compound, symmetry, system, functional, remark, result
trigonal Si5C3, "P3m1, no. 156", "neutral silicon antisite on the carbon site (Si(C)) (site 2 of 3), supercell of 32 atoms", optB88-vdW, -, density of states within about 0.4 eV of the Fermi level 0.132 states/eV per atom
orthorhombic Sc5Ga2Te, "Fmmm, no. 69", "neutral vacancy on the tellurium sublattice (V(Te)), supercell of 32 atoms", r²SCAN+SOC, -, density of states within about 0.4 eV of the Fermi level 1.033 states/eV per atom
cubic NiCuAl2, "Fm-3m, no. 225", "zinc-for-copper substitution (Zn(Cu)), 1/8 substitution", HISS, -, density of states within about 0.4 eV of the Fermi level 0.165 states/eV per atom
hexagonal MoNi7, "P-6m2, no. 187", "neutral molybdenum antisite on the nickel site (Mo(Ni)) (site 3 of 3), supercell of 24 atoms", r2SCAN, -, density of states within about 0.4 eV of the Fermi level 1.250 states/eV per atom
tetragonal CoPdSi, "P4/nmm, no. 129", "neutral silicon antisite on the palladium site (Si(Pd)), supercell of 24 atoms", HSE06, -, density of states within about 0.4 eV of the Fermi level 0.303 states/eV per atom
orthorhombic Mg3Y2LuIr2Au, "Amm2, no. 38", -, optB88-vdW, -, density of states within about 0.4 eV of the Fermi level 0.603 states/eV per atom
V2Pd, Fd-3m, "neutral N interstitial, 24-atom cell", HSE06, -, density of states within about 0.4 eV of the Fermi level 0.612 states/eV per atom
trigonal HfZrC, "P3m1, no. 156", "nitrogen-for-carbon substitution (N(C)), 1/9 substitution", vdW-DF2, -, density of states within about 0.4 eV of the Fermi level 0.808 states/eV per atom
monoclinic ordered LaAl0.75Ga0.25, "C2/m, no. 12", -, PBEsol, -, density of states within about 0.4 eV of the Fermi level 0.672 states/eV per atom; shear modulus (Hill average) 34.61 GPa; Young's modulus (Hill average) 86.35 GPa; highest zone-centre vibration of the computed cell 315.0 cm⁻¹; energy of mixing from LaAl and LaGa in the Cmcm structure 9.862 meV/atom; Poisson's ratio (Hill average) 0.247
hexagonal Ti5Si3, "P6_3/mcm, no. 193", "tin-for-silicon substitution (Sn(Si)), 1/12 substitution", MS-B86bl, -, density of states within about 0.4 eV of the Fermi level 0.669 states/eV per atom
tetragonal WVO4, "P-42_1m, no. 113", "niobium-for-tungsten substitution (Nb(W)), dopant: Nb, 12.5%", PBEsol, -, density of states within about 0.4 eV of the Fermi level 0.405 states/eV per atom; spin polarisation near the Fermi level 5.46 %; largest spin moment on one atom 1.202 μB
monoclinic Au4In, "C2/m, no. 12", "neutral vacancy on the indium sublattice (V(In)), supercell of 30 atoms", HSE06, -, density of states within about 0.4 eV of the Fermi level 0.266 states/eV per atom
trigonal Ba2Au, "P-3m1, no. 164", "cadmium-for-gold substitution (Cd(Au)), 1/9 substitution", r2SCAN, -, density of states within about 0.4 eV of the Fermi level 0.872 states/eV per atom
Pd4Cu, Fmmm, -, r2SCAN, -, density of states within about 0.4 eV of the Fermi level 1.367 states/eV per atom; shear modulus (Hill average) 44.57 GPa; Young's modulus (Hill average) 123.5 GPa; Poisson's ratio (Hill average) 0.386; longitudinal speed of sound in a polycrystal 4.589 km/s; transverse speed of sound in a polycrystal 1.978 km/s
monoclinic FePd2Ni, "P2/m, no. 10", "neutral nickel antisite on the palladium site (Ni(Pd)) (next to 4 Fe, 2 Ni and 6 Pd), supercell of 32 atoms", LDA, -, density of states within about 0.4 eV of the Fermi level 1.048 states/eV per atom; spin polarisation near the Fermi level -60.51 %; net spin moment of the cell 34.1 μB; largest spin moment on one atom 2.966 μB
monoclinic ordered AlP0.8Sb0.2, "C2/m, no. 12", -, AM05, -, density of states within about 0.4 eV of the Fermi level 0.257 states/eV per atom
triclinic TaMo3Se6Te2, "P1, no. 1", "neutral vacancy on the molybdenum sublattice (V(Mo)) (site 3 of 3), supercell of 24 atoms", r²SCAN+rVV10, -, density of states within about 0.4 eV of the Fermi level 0.457 states/eV per atom
tetragonal Ru5NiAl6, "P4/mmm, no. 123", -, mBEEF, -, density of states within about 0.4 eV of the Fermi level 0.606 states/eV per atom
V6CrGe, Pm-3, -, LDA, -, density of states within about 0.4 eV of the Fermi level 0.956 states/eV per atom
BaSrPtZn, R3m, -, HSE06, -, density of states within about 0.4 eV of the Fermi level 0.587 states/eV per atom
rhombohedral MgCrO3, "R-3, no. 148", -, SOGGA11, -, density of states within about 0.4 eV of the Fermi level 0.514 states/eV per atom; spin polarisation near the Fermi level 99.98 %; largest spin moment on one atom 1.980 μB
L12 VPd3, -, "niobium-for-vanadium substitution (Nb(V)), 1/8 substitution", r2SCAN, -, density of states within about 0.4 eV of the Fermi level 0.779 states/eV per atom; spin polarisation near the Fermi level 55.26 %; net spin moment of the cell 10.59 μB; largest spin moment on one atom 1.867 μB
trigonal Cr2TiW2N5, "P3m1, no. 156", "carbon-for-nitrogen substitution (C(N)) (site 1 of 5), 1/20 substitution", TASK, doubtful, density of states within about 0.4 eV of the Fermi level 0.447 states/eV per atom; spin polarisation near the Fermi level 47.98 %; net spin moment of the cell 10.15 μB; largest spin moment on one atom 2.651 μB
SrMgPd2Ga, I-4m2, -, HSE06, -, density of states within about 0.4 eV of the Fermi level 0.395 states/eV per atom